Simulation summary

crystal & symmetry & system & theory & remark & result \\
\hline
gaseous Ni(NMe2)2 & - & name: bis(dimethylamido)nickel & ωB97M-V//ωB97X-D3(BJ) & the singlet is spin-contaminated, so the true gap may differ much; a ground state's spin is unsure & ΔE$_{elec}$(singlet − triplet) 0.15 eV \\
C on the S sublattice in 2D Janus WSSe (2H, free-standing monolayer) & - & - & HSE06 & such sites, shapes and spins missed their lab check & N_↑ − N_↓ (q = +1) 1 μB; d$_{min}$(C–W) in charge state +1 1.98 angstrom; Q$_B$(C) at q = +1 -1.05 e; N_↑ − N_↓ (q = 0) 0.0 μB; d$_{min}$(C–W) in charge state 0 2.02 angstrom; Q$_B$(C) at q = 0 -1.05 e \\
RuO$_3$ adsorbed on the Ru (0001) facet & - & - & detailed balance with unit sticking on RPBE//rev-vdW-DF2 & the same calculation in rev-vdW-DF2 missed its lab check on binding energies & log₁₀ of the desorption rate coefficient in s⁻¹ at 200 °C -18.8; log₁₀ of the desorption rate coefficient in s⁻¹ at 300 °C -12.4; log₁₀ of the desorption rate coefficient in s⁻¹ at 400 °C -7.9 \\
monoclinic HfO$_2$ & P2$_1$/c & point defect Li$_\text{i}$, charge +1, C1 symmetry, atom: the defect's Li, with 5 O and 2 Hf as neighbours & PBEsol at r2SCAN's lattice & - & Einstein wavenumber ν̃_E in the stiffest direction with the remaining atoms held fixed 689 cm-1 \\
amorphous gallium-zinc oxide (5:1 Ga:Zn) & - & O atom (bonded to 3 Ga; 3.50 Å from the defect) at interstitial H (charge +1; as a hydroxyl; nearest metals Zn at 2.4 Å, Ga at 2.6 Å, Ga at 2.6 Å, Zn at 2.8 Å and Zn at 2.8 Å) & LAK on r2SCAN geometries & such values missed their lab check; a learned potential made the glass & electric quadrupole coupling constant C_Q of the O-17 nucleus 4.46 MHz \\
Ni(CH$_2$CHCH$_2$)$_2$ adsorbate on NiSi$_2$(111), Si-terminated & - & - & detailed balance with unit sticking on r2SCAN+rVV10//rev-vdW-DF2 & the same calculation in rev-vdW-DF2 missed its lab check on binding energies & log₁₀ of the desorption rate coefficient in s⁻¹ at 200 °C -14.9; log₁₀ of the desorption rate coefficient in s⁻¹ at 300 °C -9.2; log₁₀ of the desorption rate coefficient in s⁻¹ at 400 °C -5.2 \\
F on O's site in amorphous In-Zn oxide (In:Zn = 1:1) & - & charge -1, as a fluoride ion, with two electrons trapped near it, with F bonded to Zn at 1.93 Å, Zn at 2.17 Å, Zn at 2.32 Å & r2SCAN & a learned potential made the glass; in a larger cell the conduction band may take its electrons & ω$_{max}$ of the defect (harmonic, host fixed) 365 cm-1; Bader charge on that F atom -0.80 e \\
SiClF$_3$* → SiF$_3$* + Cl* on the Si-terminated Mo$_5$Si$_3$(110) surface & - & - & harmonic transition-state theory on RPBE//rev-vdW-DF2 & - & 300 °C reverse rate constant per site at unit coverages, log10(k/s⁻¹) -1.4; log10 γ at 300 °C, γ = reaction probability per gas-surface collision -12.3 \\
amorphous oxide with a metal composition of In:Ga:Zn = 2:1:1 & - & Ga atom (bonded to 4 O at 1.80 to 1.90 Å), quenched sample no. 3, free of defects & r2SCAN & such values missed their lab check; a learned potential made the glass & ⁷¹Ga C_Q 17.3 MHz; electric field gradient asymmetry parameter 0.57 \\
α-Al2O3 & R-3c & Ge on Al's site next to a vacancy of O, charge -2, spin 1/2, about C1 symmetry, nucleus: Ge with 2 O at 2.13 to 2.41 Å and 2 Al at 2.34 to 2.36 Å, part of the defect and with the most spin & DD-PBE0 on HSE06 geometries & - & ∫(ρ↑ − ρ↓) dV over the atom's Voronoi cell 0.518 electrons \\
a single Cu adatom at an A step (with a square microfacet), with Bi in every second site of its edge, of Cu(111) & - & - & transition-state theory on RPBE with r2SCAN+rVV10's prefactor & the same calculation in r2SCAN+rVV10 missed its lab check on barriers; the adatom is metastable, as it's lower once it enters or rearranges the surface; the added element's arrangement is assumed & hop frequency per pathway along the bottom of the step at 25 °C 1e+09 s⁻¹; hop frequency per pathway along the bottom of the step at 100 °C 5.2e+09 s⁻¹; hop frequency per pathway along the bottom of the step at 250 °C 3.2e+10 s⁻¹; hop frequency per pathway along the bottom of the step at 400 °C 9e+10 s⁻¹ \\
scission of surface-bound CH$_3$OH into surface-bound CH$_3$ and OH on the N/Ti termination of TiN(100) & - & - & harmonic transition-state theory on r2SCAN+rVV10//rev-vdW-DF2 & the same calculation in rev-vdW-DF2 missed its lab check on barriers & log10 k$_f$(200 °C) in s⁻¹ 3.2; log10 k$_f$(300 °C) in s⁻¹ 5.1; log10 k$_f$(400 °C) in s⁻¹ 6.5; 300 °C reverse rate constant per site at unit coverages, log10(k/s⁻¹) -6.6; log10 γ at 300 °C, γ = reaction probability per gas-surface collision -4.3 \\
gas-phase dissociation BCl2(NHtBu) → BCl(NHtBu) + Cl & - & - & ωB97M-V//ωB97X-D3(BJ) & not checked against measurements & bond strength (BDE, 0 K) 5.21 eV \\
low-density a-InGaZnO$_4$ model with ρ = 5.53 g·cm⁻³ & - & metal with a share of the trapped electrons at an O vacancy holding one H (charge -1; with two electrons trapped on metals) & HSE06 ΔSCF on r2SCAN geometries & not checked against measurements; a learned potential made the glass; some sites may ionize in a larger cell; some sites aren't minima in HSE06; some sites include a lasting rearrangement of the glass; most sites are probably less stable than at charge +1 & 1σ spread of the In 3d core-level binding-energy shift over 26 sites where that atom is In 0.32 eV; 1σ spread of the Zn 2p core-level binding-energy shift over 10 sites where that atom is Zn 0.46 eV \\
sublimation 1/2 Ga2(NHtBu)2Cl4(s) → GaC4Cl2H10N(g) & - & P21/c phase, molecular solid, 2 formula units in each primitive cell & PBE0-D4//rev-vdW-DF2 & the same calculation in rev-vdW-DF2 missed its lab check on differences between like compounds & static sublimation energy without vibrational contributions 185.0 kJ/mol; enthalpy of sublimation at 298 K 178.3 kJ/mol \\
low-cristobalite SiO$_2$(101) carrying 4.9 Si-H moieties per nm² & - & reaction HfCl4 → HfCl3* + Cl* (opening one of the surface's Si-O bonds), 1.63 nm² supercell & r2SCAN+rVV10 & this method missed its lab check on barriers & ΔE‡ (from the adsorbed state) 1.42 eV; saddle-point energy relative to the isolated reactants 1.04 eV \\
adlayer of atomic Ti on Si/Ti-terminated C54-TiSi2(131) (axes a < b < c) & - & surface cell area 1.11 nm² & RPBE//rev-vdW-DF2 & not checked against measurements; the surface itself rearranges; lies above a mixture of thinner and denser layers in rev-vdW-DF2 & average formation energy per adsorbate at a coverage of 3.6 nm⁻², relative to bulk Ti 0.35 eV \\
the aqueous cleavage of the Si-N bond of Si(NHSiH3)3-NH2 (a cluster model of silicon nitride) by two HF & - & 3 further explicit waters, etchant at 1 mol/L, its parts already together, associative path & ωB97M-V/C-PCM//B3LYP-D4 & this method missed its lab check; the change with temperature is unreliable; ωB97M-V's Si-N barriers are far below those from measured etch rates & log10 of the Eyring rate constant per bond (s⁻¹) at 80 °C and 1 M preassociated etchant 7.0 \\
Cu monomer on Mg(0001) & - & - & r2SCAN+rVV10 & this method missed its lab check on metal adatoms & E$_{ad}$, free-atom reference (negative for exothermic adsorption) -2.733 eV \\
4H-SiC & - & V$_\text{C}$-O$_\text{C}$ complex, 4H polytype, charge +2, on the C site with 4 Si at 1.89 Å and the C site with 4 Si at 1.88 to 1.90 Å, atom: C with 4 Si at 1.85 to 1.92 Å, 3.0 Å from the defect & HSE06 ΔSCF on r2SCAN geometries & such values missed their lab check & C 1s BE shift referenced to the same crystallographic site in the pristine host 1.07 eV; C 1s core-level shift with respect to the site-averaged pristine bulk value 1.05 eV \\
silicon (100)-(2×1) with a single hydrogen on each dimer atom & - & etch step (*Si)2(*SiH)SiH + CF2(g) → (*Si)(*SiH)SiH-CF2-*Si (CF2 inserting into the Si-Si back bond), 1.18 nm² surface cell & RPBE//r2SCAN+rVV10 & not checked against measurements & reactant adsorption energy before reaction (negative means binding) 0.19 eV; reaction energy relative to the separated reactants -0.94 eV \\
clean (101) facet of anatase-phase TiO$_2$ & - & ordered monolayer of the sulfonic acid C8H18O3S (R-SO3H → RSO3* + H*, R = octyl, H* on a surface anion), grafting density 2.58 molecules/nm², 1 per simulation cell & r2SCAN+rVV10 on rev-vdW-DF2 geometries & not checked against measurements & average reaction energy per adsorbate (uncoated surface and gas as reference, negative = favourable) -2.69 eV \\
AlSb & F$\bar{4}$3m & point defect B$_\text{i}$ & DD-RSH-CAM & - & nearest-neighbour distance d$_{NN}$ of B (neighbour: Al), charge -1 2.10 angstrom \\
amorphous gallium-zinc oxide (1:1 Ga:Zn) & - & Ga atom (neighbours O at 1.81, 1.85, 1.93 and 1.97 Å; nearest metal Ga at 3.07 Å; 2.13 Å from the defect) at an O vacancy (charge +1; the missing O was bonded to 1 Ga and 3 Zn; nearest metals Zn at 1.9 Å, Zn at 2.0 Å, Zn at 2.1 Å, Ga at 2.1 Å and Ga at 3.2 Å) & LAK on r2SCAN geometries & a learned potential made the glass; this form is never the stable one in HSE06 & s-like net spin within the atom's PAW radius 0.001 electrons; p component of the local spin magnetization in the PAW sphere 0.001 electrons; n$_d$↑ − n$_d$↓ in the atom's PAW sphere 0.002 electrons \\